Calculated properties

1. Y4Co2Pd [Cm]: r²SCAN energy of formation -0.23 eV/atom
2. potassium rhodium beryllium hydride (KRhBeH6) [P312]: r²SCAN distance to the next valence band 0.00 eV
3. Ni-Ru-Al compound Ni4RuAl5 [P4/mmm]: r²SCAN bulk modulus 183 GPa
4. magnesium manganese fluoride (Mg2MnF6) [P4_2/mnm]: r²SCAN+U magnetisation 0.56 T